First-principles data

Compound  Symmetry  Method  Volume [Å³/atom]
Ag₅PO₄  I-4  r2SCAN+rVV10  13.9